Simulation summary

Formula  Case  Theory  Remark  Result
dried amorphous SiO2 surface with strained, exposed Si and a free OH density of 1.4 nm⁻²  O atom (bonded to C and Si, and to Si of the surface) of intact adsorbed SiMe3(OEt), surface coverage 0.69 nm⁻²  r2SCAN+rVV10  one small patch, and a learned potential made the glass; the surface is metastable, as it has a lower form  d(O–C) 1.49 angstrom; d(O–Si) 1.75 angstrom; O–Si bond length to the surface 1.81 angstrom; height above the topmost non-hydrogen atom of the adsorbate-free surface 0.1 angstrom
Ru(0001), with a quarter layer of O in hcp hollows (2×2)  O atom (bonded to C, and to Ru of the surface; one of 2 alike) of intact adsorbed CoCp(CO)2, coverage 0.99 per nm²  r2SCAN+rVV10  -  d(O–C) 1.24 angstrom; O–Ru bond length to the surface 2.17 angstrom; height above the topmost non-hydrogen atom of the adsorbate-free surface 0.9 angstrom
bare Mo(110) slab  O atom (bonded to C, and to Mo of the surface) of intact adsorbed Mo(CO)6, surface coverage 0.89 nm⁻²  r2SCAN+rVV10  partly dissociated, with a bond stretched by over 18%  d(O–C) 1.25 angstrom; O–Mo bond length to the surface 2.17 angstrom; height above the topmost non-hydrogen atom of the adsorbate-free surface 2.2 angstrom
hydroxylated α-Al2O3(0001), with 15.3 bridging OH per nm²  O atom (bonded to C; accepting 2 H bonds from O) of intact adsorbed CF3COOH, coverage 0.73 per nm²  r2SCAN+rVV10  partly dissociated, with a bond stretched by over 18%  d(O–C) 1.23 angstrom; minimum H-to-acceptor distance in H-bonds accepted from oxygen donors 1.93 angstrom; height above the topmost non-hydrogen atom of the adsorbate-free surface 2.5 angstrom